According to r²SCAN+rVV10, sodium yttrium neptunium selenide (Na4Y3NpSe8) (R-3m) has a maximum local spin magnetic moment μ_spin within a sphere of 3.69 Bohr magnetons.